Relaxed structures from a DFT study of atomic Al adsorbed on Al/Ru-terminated RuAl(110)

They can include metastable forms and reference structures, such as a clean host or a free molecule. Learned potentials proposed many of the starting structures, and made any amorphous part.

A slab (Al33Ru32), relaxed in rev-vdW-DF2 with the first 32 atoms held:
65
Lattice="10.3674 0 0 -3.4558 9.7744 0 0 0 22.5" pbc="T T F"
Ru 0.864 1.222 6
Al 3.456 1.222 6
Ru 6.048 1.222 6
Al 8.639 1.222 6
Al 0 3.665 6
Ru 2.592 3.665 6
Al 5.184 3.665 6
Ru 7.776 3.665 6
Ru -0.864 6.109 6
Al 1.728 6.109 6
Ru 4.32 6.109 6
Al 6.912 6.109 6
Al -1.728 8.553 6
Ru 0.864 8.553 6
Al 3.456 8.553 6
Ru 6.048 8.553 6
Al 0 0 8.116
Ru 2.592 0 8.116
Al 5.184 0 8.116
Ru 7.776 0 8.116
Ru -0.864 2.444 8.116
Al 1.728 2.444 8.116
Ru 4.32 2.444 8.116
Al 6.912 2.444 8.116
Al -1.728 4.887 8.116
Ru 0.864 4.887 8.116
Al 3.456 4.887 8.116
Ru 6.048 4.887 8.116
Ru -2.592 7.331 8.116
Al 0 7.331 8.116
Ru 2.592 7.331 8.116
Al 5.184 7.331 8.116
Ru 0.865 1.221 10.214
Al 3.455 1.222 10.213
Ru 6.046 1.223 10.214
Al 8.639 1.222 10.25
Al 0.005 3.674 10.197
Ru 2.591 3.668 10.209
Al 5.178 3.669 10.21
Ru 7.773 3.667 10.214
Ru -0.863 6.109 10.209
Al 1.727 6.109 10.213
Ru 4.317 6.109 10.209
Al 6.911 6.109 10.213
Al -1.724 8.55 10.21
Al 3.45 8.545 10.197
Ru 0.864 8.551 10.209
Ru 6.049 8.552 10.214
Al 0.001 -0.001 12.299
Al 5.167 0.005 12.347
Al 1.743 2.439 12.347
Al 6.909 2.446 12.3
Ru 4.314 2.454 12.3
Ru 0.86 4.884 12.3
Al 3.446 4.894 12.34
Ru 6.036 4.889 12.3
Al 8.629 4.901 12.347
Ru -2.581 7.33 12.3
Al 0.008 7.325 12.34
Ru 2.594 7.335 12.3
Al 5.193 7.318 12.347
Ru -0.86 9.765 12.3
Ru -0.828 2.496 12.35
Ru 4.282 9.723 12.35
Al 8.638 1.222 14.19

A slab (Al33Ru32), relaxed in rev-vdW-DF2 with the first 32 atoms held:
65
Lattice="10.3674 0 0 -3.4558 9.7744 0 0 0 22.5" pbc="T T F"
Ru 0.864 1.222 6
Al 3.456 1.222 6
Ru 6.048 1.222 6
Al 8.639 1.222 6
Al 0 3.665 6
Ru 2.592 3.665 6
Al 5.184 3.665 6
Ru 7.776 3.665 6
Ru -0.864 6.109 6
Al 1.728 6.109 6
Ru 4.32 6.109 6
Al 6.912 6.109 6
Al -1.728 8.553 6
Ru 0.864 8.553 6
Al 3.456 8.553 6
Ru 6.048 8.553 6
Al 0 0 8.116
Ru 2.592 0 8.116
Al 5.184 0 8.116
Ru 7.776 0 8.116
Ru -0.864 2.444 8.116
Al 1.728 2.444 8.116
Ru 4.32 2.444 8.116
Al 6.912 2.444 8.116
Al -1.728 4.887 8.116
Ru 0.864 4.887 8.116
Al 3.456 4.887 8.116
Ru 6.048 4.887 8.116
Ru -2.592 7.331 8.116
Al 0 7.331 8.116
Ru 2.592 7.331 8.116
Al 5.184 7.331 8.116
Ru 0.864 1.222 10.218
Al 3.449 1.229 10.21
Ru 6.047 1.222 10.211
Al 8.646 1.214 10.21
Ru 7.755 3.636 10.168
Al -0.001 3.674 10.246
Ru 2.586 3.67 10.216
Al 5.174 3.669 10.209
Ru -0.864 6.109 10.218
Al 1.72 6.107 10.246
Ru 4.32 6.109 10.218
Al 6.92 6.111 10.246
Al -1.727 8.544 10.246
Al 3.465 8.549 10.209
Ru 6.054 8.548 10.216
Ru 0.884 8.582 10.168
Al 8.539 4.746 12.21
Al 0.101 7.472 12.21
Al 5.196 0.02 12.341
Ru 2.597 0.067 12.314
Al 6.899 2.424 12.341
Ru 9.498 2.376 12.314
Ru 4.3 2.458 12.297
Ru 5.986 4.858 12.315
Ru 2.654 7.359 12.314
Ru 4.339 9.76 12.297
Al 1.691 2.503 12.356
Al 3.387 4.904 12.356
Ru 0.752 4.966 12.45
Ru -2.48 7.252 12.45
Al 5.253 7.314 12.356
Al -3.419 9.715 12.356
Al -0.864 6.109 14.137
